compound; symmetry; functional; result
tetragonal FeNiAg2; P4mm; PBEsol+DMFT; calculated E_gap 0.00 eV
V3Fe; Pm-3n; OFR2; cell volume per atom 12.2 Å³ per atom